Computed values

* zinc-blende SiGe in F-43m, -1% uniaxial strain along [111]: PET-OMAD-S (machine-learned potential) E(ε) − E(0) 0.791 meV/atom, σ (uniaxial, tension positive) -1.297 GPa
* trigonal K$_{3}$NaCr$_{2}$O$_{8}$, -3% strain along [0001], no Poisson relaxation: GGA-PBE E(ε) − E(0) 3.877 meV/atom, σ (uniaxial, tension positive) -2.325 GPa
* L10 PtPd, -0.5% biaxial strain parallel to (001): MACE-MPA-0 (machine-learned potential) E(ε) − E(0) 0.491 meV/atom, mean in-plane stress σ$_{∥}$ (positive = tensile) -1.028 GPa
* Cd₂SeSO₈ in Amm2, -0.8% biaxial strain in the (001) plane: CHGNet 0.3.0+D3(BJ) (machine-learned potential) E(ε) − E(0) 0.594 meV/atom, mean in-plane stress σ$_{∥}$ (positive = tensile) -0.847 GPa